{"formula": "AlInN₂", "sg": "No. 115", "xc": "PBE+D2", "energy of mixing from InN and AlN in the F-43m structure [meV/atom]": 68.68}
{"formula": "Al₃InN₄", "sg": "No. 215", "xc": "LDA", "remark": "doubtful: it includes the strain energy of another functional's geometry", "energy of mixing from InN and AlN in the F-43m structure [meV/atom]": 48.90}